We ran PBEsol+U on U3O8 (space group #65) (+2.25% (010) biaxial strain, out-of-plane dimension fixed) (remark: doubtful) and found that its DOS near EF (about ±0.4 eV) is 0.341 states/eV per atom and its spin polarization ratio near the Fermi energy is 86.61 %.